First-principles data

Task: estimate the TPSSh result for ZnPb3STe3 (R3m, rhombohedral).
Answer: average volume per atom 36.7 Å³ per atom

Q: What does HSE06 give for Pt5Pd2Zn (I4/mmm)?
A: The calculated band gap E_g is 0.00 eV.

Task: estimate the r2SCAN+rVV10 result for Mg5CoNi2O8 (P4/mmm) (remark: not the ground state).
Answer: magnetic moment per atom 0.44 μ_B/atom

Q: What does PBEsol give for CrPd12 intermetallic (Im-3, cubic) (remark: not the ground state)?
A: The magnetic moment per atom is 0.06 μ_B/atom.

Q: What does r2SCAN give for the vanadium niobium tantalum oxide VNbTaO6 (P4_2nm, tetragonal) (alternating spin-up and spin-down (001) planes)?
A: The magnetic moment per atom is 0.00 μ_B/atom.

Q: What does r2SCAN give for BAlPSb (I2_12_12_1, orthorhombic)?
A: The electron effective mass is 0.28 m_e.

Task: estimate the PBEsol result for AuInSnTe4 (I-4) (remark: doubtful: the gap is so narrow that the bands may be crossed or inverted).
Answer: calculated smallest valence-to-conduction band gap at the same k-point 0.086 eV

Q: What does HSE06+D3 give for C6H10O6 (C2, monoclinic) (at a pressure of 4 GPa)?
A: The a-axis lattice constant is 14.48 Å, the lattice parameter b is 3.926 Å, the lattice constant c is 6.577 Å, the density ρ is 1.778 g/cm3, the mean distance to the closest neighbouring atom is 1.131 Å and the shortest H nearest-neighbour distance is 1.023 Å.

Task: estimate the r2SCAN result for Ba2ZrS2Te2 (I4/mmm) (remark: doubtful: the gap is so narrow that the bands may be inverted).
Answer: electron effective mass 0.30 m_e

Task: estimate the LDA result for ScTiNi intermetallic (Pnma, orthorhombic).
Answer: ΔE_f -0.38 eV per atom

Task: estimate the v2-sregTM result for the vanadium indium nitride V2InN (P6_3/mmc, hexagonal) (with the lattice vectors of Ti2InN).
Answer: DOS near E_F (about ±0.2 eV) 0.899 states/eV per atom

Q: What does SevenNet-l3i5 (machine-learned potential) give for the lutetium bismuth oxide LuBiO2 (R-3m, rhombohedral) (+0.75% uniaxial strain parallel to [0001])?
A: The energy relative to the unstrained structure is 0.741 meV per atom and the σ_uniaxial (tensile > 0) is 1.811 GPa.

Task: estimate the vdW-DF3-opt1 result for SrLa2Zn3Ag3 intermetallic (P-62m, hexagonal).
Answer: DOS near E_F (about ±0.2 eV) 0.765 states/eV per atom

Q: What does OFR2 give for LaPd6Pb intermetallic (P4/mmm, tetragonal)?
A: The ΔE_f is -0.53 eV per atom.

Task: estimate the AM05+SOC result for C4H12AuN2O6 (C2/c, monoclinic) (with the lattice vectors of C4H12CuN2O6).
Answer: DOS near E_F (about ±0.4 eV) 0.111 states/eV per atom

Q: What does MS0 give for Hf7Mo (P4/mmm)?
A: The average volume per atom is 20.8 Å³ per atom.

Q: What does HISS give for Pd2Ag2SbAs (P4mm, tetragonal) (with the lattice vectors of Rh2Pd2SbAs)?
A: The DOS near E_F (about ±0.2 eV) is 0.346 states/eV per atom.

Q: What does MACE-MPA-0 (machine-learned potential) give for Fe2Ni9Sn intermetallic (P4/mmm, tetragonal)?
A: The bulk modulus K is 193 GPa.

Q: What does PBEsol give for ScAgCr2O8 (I-4m2) (at 12 GPa)?
A: The calculated smallest valence-to-conduction band gap at the same k-point is 0.206 eV.

Q: What does MN15-L give for MoWSi3C5 (R3m, rhombohedral) (-4.5% (0001) biaxial strain)?
A: The calculated band gap E_g is 0.00 eV.

Q: What does r2SCAN give for the manganese germanide Mn3Ge (P6_3/mmc, hexagonal) (at a pressure of 12 GPa)?
A: The magnetic moment per atom is 1.32 μ_B/atom.
As measured, Mn3Ge (D0_22, I4/mmm) at ambient pressure has a saturation moment per atom of 0.23 μB (298 K, composition Mn3.4Ge).

Task: estimate the r2SCAN result for MoRh4 (I4/mmm).
Answer: density ρ 11.98 g/cm3, mean distance to the closest neighbouring atom 2.681 Å, a-axis lattice constant 2.707 Å, lattice constant c 19.20 Å and average of the 12 shortest interatomic distances from the Rh site 2.712 Å

Q: What does PBEsol give for Ge4SiC (P3m1)?
A: The DOS near E_F (about ±0.2 eV) is 0.151 states/eV per atom.

Q: What does vdW-DF2 give for Ta2Re4Mo intermetallic (C2/m, monoclinic)?
A: The calculated band gap E_g is 0.00 eV.

Q: What does r2SCAN give for Nb2Al intermetallic (I4/mmm, tetragonal) (with the lattice vectors of Nb2In)?
A: The bulk modulus K is 95 GPa.

Task: estimate the rVV10 result for C4H5PO4S (P-1) (remark: doubtful).
Answer: hole eff. mass (directional harmonic avg.) 4.541 m_e

Q: What does GFN1-xTB (tight binding) give for germanium carbide (GeC) (R3m, rhombohedral)?
A: The calculated band gap E_g is 3.02 eV.

Task: estimate the PBEsol result for the nickel fluoride Ni2F5 (C2/c, monoclinic).
Answer: density ρ 4.799 g/cm3, mean distance to the closest neighbouring atom 1.897 Å, a-axis lattice constant 12.18 Å, lattice parameter b 4.684 Å, lattice constant c 5.295 Å and lattice parameter β (conventional cell) 103.2 °

Q: What does SOGGA11 give for pseudobrookite TiSc2O5 (+1.6% (001) biaxial strain)?
A: The calculated band gap E_g is 3.26 eV.

Task: estimate the B3PW91 result for tin monoxide (SnO) (Pmn2_1, orthorhombic).
Answer: calculated smallest valence-to-conduction band gap at the same k-point 3.228 eV
Experimentally, SnO (P4/nmm) has a smallest direct gap of 2.27 eV.

Task: estimate the RPA@r2SCAN result for zinc-blende molybdenum mononitride.
Answer: energy difference ΔE with respect to the P63/mmc phase 447.7 meV per atom

Q: What does SOGGA give for Cd3Hg2S4Te (R3m, rhombohedral) (+2.25% equibiaxial strain in (10-10), other strain components zero)?
A: The calculated band gap E_g is 0.00 eV.